DFT results

Calculations on Ag3AsSe4 [P-43m] (-2.4% biaxial strain in the (111) plane, other dimensions held) with PBEsol (remark: doubtful) yield a density of states within about 0.2 eV of the Fermi level of 0.438 states/eV per atom.

Calculations on lanthanum orthotantalate (LaTaO4) [I4_1/amd] with PET-OMAD-S+D3(BJ) (machine-learned potential) yield a mean lattice thermal conductivity at 300 K of 2.675 W/(m K), a lattice thermal conductivity across the c axis at 300 K of 2.451 W/(m K), a lattice thermal conductivity along the c axis at 300 K of 3.121 W/(m K) and a mean lattice thermal conductivity at 300 K with a single isotope of each element of 2.676 W/(m K).

When AgInTe2 (I-42d) is measured, the band gap is 1.0 eV. With HSE06, we obtain for AgInTe2 [P3m1] a calculated band gap of 0.00 eV.

Calculations on Ba2BO3Cl [P-3m1] with PBEsol yield an elastic Debye temperature of 280.6 K.